First-principles data

## Ag₃SeF₂ in Immm
r2SCAN results
formation energy: -0.85 eV/atom